Task: estimate the r2SCAN on HSE06 geometries result for Al-site W (W$_\text{Al}$) in wurtzite aluminium nitride (charge +1, spin 1, about C3v symmetry, nucleus: Al with 4 N at 1.87 to 1.90 Å, 3.19 Å from the atom with the most spin, mean of 6 alike) (remark: the isotropic part lacks core polarization).
Answer: ²⁷Al Fermi contact coupling A$_{iso}$ 11.4 MHz and b(²⁷Al) = (A$_∥$ − A$_{iso}$)/2 1.01 MHz